[RPA@r2SCAN] ordered Ta0.5Nb0.5W [P4mm, No. 99]: energy of mixing from NbW and TaW in the P4/nmm structure = 2.799 meV/atom